{"compound": "W2Se3S", "space_group": "R3m", "method": "r²SCAN", "mean atomic volume [Å³ per atom]": 21.2}
{"compound": "Mn11AuSe12", "space_group": "C2/m", "method": "r2SCANh", "maximum local magnetic moment [Bohr magnetons]": 4.44, "μ_0M_s [T]": 0.10}
{"compound": "In14NbTe14(1-10) surface", "space_group": "P-1", "method": "r2SCAN+rVV10", "surface energy [J/m^2]": 0.43}
{"compound": "Li2VO3(OH)", "space_group": "P2_1", "method": "HSE", "calculated band-gap energy [eV]": 5.37}
{"compound": "Y12Co35PdB24", "space_group": "Cmmm", "method": "r²SCAN", "crystallographic density Dx [g cm⁻³]": 7.44, "E_coh per atom [eV per atom]": 5.51, "density of states at the Fermi level [per eV per atom]": 0.269}
{"compound": "Sr7Sn23Sb2O32(120) surface", "space_group": "P1", "method": "r²SCAN", "remark": "may be polar", "surface energy [J/m^2]": 0.38}
{"compound": "CuMgBeAlS4", "space_group": "P2_1/c", "method": "HSE", "calculated minimum direct energy gap [eV]": 3.93}
{"compound": "Zn8B12O25", "space_group": "Amm2", "method": "r2SCAN+rVV10", "magnetization M [μB/atom]": 0.00}
{"compound": "Bi10MnTe7", "space_group": "C2/m", "method": "r2SCAN+rVV10", "mean atomic volume [Å³ per atom]": 33.9}
{"compound": "KMnS2", "space_group": "Pnma", "method": "r²SCAN", "maximum local magnetic moment [Bohr magnetons]": 3.54, "μ_0M_s [T]": 0.00, "energy of the lowest non-ferromagnetic order relative to the ferromagnetic state [meV per magnetic atom]": -98}
{"compound": "GaGe2As", "space_group": "Pmn2_1", "method": "HSE", "calculated band-gap energy [eV]": 0.92}
{"compound": "Na2GeO3(10-10) surface", "space_group": "P3_1", "method": "r²SCAN", "surface energy [J/m^2]": 0.59}
{"compound": "Mg2Be6Te7Se", "space_group": "P-4m2", "system": "interstitial H", "method": "r2SCAN+rVV10, against HSE06's band edges", "energy of the defect's acceptor level (E_VBM = 0) [eV]": 0.49, "deepest defect transition level, from the nearer of the VBM and CBM [eV]": 0.49, "formation energy of H_i⁺ at the VBM [eV]": 1.39}
{"compound": "MnAuO2", "space_group": "C2/m", "method": "GGA-PBEsol", "G-modulus [GPa]": 43, "Young's modulus [GPa]": 117}
{"compound": "Gd2MgZrO6", "space_group": "P2_1/c", "method": "HSE", "remark": "the magnetic order is undecided", "magnetization M [μB/atom]": 0.00}
{"compound": "MgB4", "space_group": "Pnma", "method": "r²SCAN", "formation energy per atom [eV per atom]": -0.17, "lab value": "formation enthalpy -0.218 eV/atom (298 K, high-temperature equilibrium)"}
{"compound": "BaTiP2", "space_group": "P4/nmm", "method": "r²SCAN", "magnetization M [μB/atom]": 0.00}
{"compound": "KW5ReNTe7", "space_group": "P1", "method": "a learned potential, on a structure that the potential relaxed and DFT didn't", "V_MLIP (MLIP-relaxed geometry, not DFT-relaxed) [Å³ per atom]": 24.34, "energy of formation ΔEf from a machine-learned interatomic potential at the geometry optimized with that potential rather than DFT [eV per atom]": -0.128, "machine-learned force field energy above the hull of competing phases (MLFF-optimised geometry, not optimised by DFT) [meV/atom]": 142}
{"compound": "Y3Hf2N5", "space_group": "R-3m", "method": "r²SCAN", "G-modulus [GPa]": 155, "Young's modulus [GPa]": 375}
{"compound": "Ir2Ge5(20-1) surface", "space_group": "C2/c", "method": "r²SCAN", "work function [eV]": 4.58}
{"compound": "K2Mg2BiSb", "space_group": "P4mm", "method": "r²SCAN", "formation energy per atom [eV per atom]": -0.69}
{"compound": "Pt11Ge6(110) surface", "space_group": "Imm2", "method": "r²SCAN", "remark": "perhaps lowered by a distortion", "surface energy [J/m^2]": 1.24}
{"compound": "BiFe2O5", "space_group": "Pbam", "method": "r2SCAN+U", "bulk elastic modulus [GPa]": 111}
{"compound": "AuSn2Se4", "space_group": "R-3m", "method": "r2SCAN+rVV10", "crystallographic density Dx [g cm⁻³]": 7.41, "E_compound − E_competing phases [meV/atom]": 53, "E_coh per atom [eV per atom]": 3.41, "density of states at the Fermi level [per eV per atom]": 0.22}